DFT results

rev-vdW-DF2 predicts that the (11-20) surface of HfZrSe4 (space group R-3m) (5.0 Å film) (remark: doubtful) has a DOS within ~0.2 eV of EF of 0.180 states/eV per atom. DFT (r2SCAN) predicts that the (0001) facet of Al3In (space group P63/mmc) (12.8 Å thick) has a DOS within ~0.2 eV of EF of 0.410 states/eV per atom. DFT (PBE) predicts that a (111) film of Ru (around 11 angstroms thick, outermost ruthenium swapped out for cobalt) has a DOS within ~0.2 eV of EF of 1.205 states/eV per atom, a spin polarisation near the Fermi level of -18.70 % and a max. atomic spin moment ms of 1.704 μ_B. DFT (r2SCAN) gives a (101) film of Hf2Si (about 10 Å thick) a DOS within ~0.2 eV of EF of 0.532 states/eV per atom.